amorphous InGaZnO4 of low density (4.75 g/cm³), Zn atom (neighbours O at 1.81, 1.91 and 2.06 Å; nearest metal In at 2.82 Å; 4.38 Å from the defect) at an O vacancy holding one H (charge 0; as H on metal; the missing O was bonded to 2 In, 1 Ga and 1 Zn; nearest metals Zn at 2.0 Å, Ga at 2.2 Å, In at 2.6 Å, In at 2.9 Å and Ga at 3.2 Å)
functional: r2SCAN
remark: a learned potential made the glass; this form is never the stable one in HSE06
l = 0 component of the spin population in the atom's PAW augmentation sphere: 0.003 electrons
p component of the local spin magnetization in the PAW sphere: 0.002 electrons
local d spin magnetization in the PAW sphere: 0.000 electrons

amorphous In-Zn oxide (In:Zn = 1:5), H atom (neighbours Zn at 1.84 Å (which has 4 O), In at 2.00 Å (4 O); nearest O at 2.60 and 2.72 Å) at an O vacancy holding one H (charge 0; as H on metal; the missing O was bonded to 2 In and 1 Zn; nearest metals In at 2.3 Å, Zn at 2.5 Å, Zn at 2.6 Å, In at 2.7 Å and In at 2.8 Å)
functional: r2SCAN
remark: a learned potential made the glass; the structure isn't a minimum in HSE06; this form is never the stable one in HSE06
l = 0 component of the spin population in the atom's PAW augmentation sphere: 0.018 electrons

amorphous In-Ga-O with In:Ga = 1:2, In atom (neighbours O at 2.07, 2.10, 2.16, 2.21, 2.41 and 2.47 Å; nearest metal Ga at 2.88 Å; 4.02 Å from the defect) at an O vacancy (charge +1; the missing O was bonded to 1 In and 2 Ga; nearest metals Ga at 1.7 Å, In at 2.1 Å, Ga at 2.5 Å, In at 3.1 Å and Ga at 3.6 Å)
functional: r2SCAN
remark: a learned potential made the glass; this form is never the stable one in HSE06
l = 0 component of the spin population in the atom's PAW augmentation sphere: 0.004 electrons
p component of the local spin magnetization in the PAW sphere: 0.001 electrons
local d spin magnetization in the PAW sphere: 0.000 electrons

Ga₂O₃ with an amorphous structure, Ga atom (neighbours O at 1.90, 1.91 and 1.91 Å; H at 2.13 Å; nearest metal Ga at 2.96 Å; 1.97 Å from the defect) with the most spin in its sphere at an O vacancy holding one H (charge 0; as H on metal; the missing O was bonded to 3 Ga; nearest metals Ga at 1.8 Å, Ga at 2.0 Å, Ga at 2.2 Å, Ga at 3.2 Å and Ga at 3.3 Å)
functional: LAK on r2SCAN geometries
remark: a learned potential made the glass; this form is never the stable one in HSE06
l = 0 component of the spin population in the atom's PAW augmentation sphere: 0.238 electrons
p component of the local spin magnetization in the PAW sphere: 0.124 electrons
local d spin magnetization in the PAW sphere: -0.007 electrons